formula; symmetry; case; theory; result
CaBaLi2P2; P-3m1; -; DFT (r2SCAN); specific heat at constant volume at 298 K 0.528 J g⁻¹ K⁻¹
CdSrK2Sb2; Pmc2_1; hole transport; HSE06 with spin–orbit coupling; "Seebeck coefficient at 300 K and a carrier concentration of 1e+18 cm⁻³ 403 uV/K; Seebeck coefficient at 300 K and a carrier concentration of 1e+19 cm⁻³ 218 uV/K; Seebeck coefficient at 300 K and a carrier concentration of 1e+20 cm⁻³ 90 uV/K; Seebeck coefficient at 300 K and a carrier concentration of 1e+21 cm⁻³ 23 uV/K"
calcium plumbate (Ca2PbO4); Pbam; evaluated at temperature T = 300 K; DFT (r2SCAN); "frequency ω at which the normalized cumulative κL reaches 50% 65 cm-1; frequency ω at which the normalized cumulative κL reaches 90% 227 cm-1"
CuSbTeO6; P-31c; -; PBEsol+U; static relative permittivity 16.1
NiNb2O6; P321; at 300 K; r²SCAN+U; "cubic-to-harmonic force ratio in percent at classical thermal displacements 15; four-phonon scattering as a percentage of all scattering of heat-carrying phonons 8; percentage contribution of tunneling to thermal conductivity 20"
Ca2SeS; P4/nmm; electrons in the conduction band; r²SCAN with spin–orbit coupling; "Seebeck coefficient at 900 K and a carrier concentration of 1e+18 cm⁻³ -643 uV/K; Seebeck coefficient at 900 K and a carrier concentration of 1e+19 cm⁻³ -445 uV/K; Seebeck coefficient at 900 K and a carrier concentration of 1e+20 cm⁻³ -252 uV/K; Seebeck coefficient at 900 K and a carrier concentration of 1e+21 cm⁻³ -93 uV/K"
Mn3Ta2O8; I41/a; -; hybrid DFT (HSE06); "electronic contribution to the dielectric constant 4.44; n 2.11; birefringence 0.021; R (below Eg) 0.127; electronic polarizability volume 19.9 Å³ per formula unit"
BaZrAs2O8; C2/m; -; DFT (r2SCAN); "E_above_hull 0.0 meV atom⁻¹; cohesion energy 5.41 eV/atom; density ρ 4.37 g/cm^3"